DFT results

According to r²SCAN, a Ga atom (bonded to 4 O; 2.71 Å from the defect) at an O vacancy (charge +2; the missing O was bonded to 3 Ga; nearest metals Ga at 1.7 Å, Ga at 2.1 Å, Ga at 2.7 Å, Ga at 2.7 Å and In at 3.3 Å) in amorphous InGaZnO4 (cooled at 3 K/ps) (remark: not checked against measurements; a learned potential made the glass; includes a lasting rearrangement of the glass; without the cell's charged background, about 0.2 eV higher per unit of positive charge; with the core hole its sign may differ) has an initial-state Ga 1s binding energy relative to the average for gallium in the defect-free film of 0.15 eV and a Ga 1s binding energy shift without final-state effects, relative to the same atom in the absence of the defect of 0.09 eV.
At the r²SCAN level, a Ga atom (bonded to 4 O; 3.94 Å from the defect) at an O vacancy (charge +2; the missing O was bonded to 3 Ga; nearest metals Ga at 2.2 Å, Ga at 2.3 Å, Ga at 2.7 Å, Ga at 3.3 Å and Ga at 3.8 Å) in am-Ga2O3 (remark: not checked against measurements; a learned potential made the glass; without the cell's charged background, about 0.2 eV higher per unit of positive charge; with the core hole its sign may differ) shows an initial-state Ga 1s binding energy relative to the average for gallium in the defect-free film of 0.26 eV and a Ga 1s binding energy shift without final-state effects, relative to the same atom in the absence of the defect of 0.07 eV.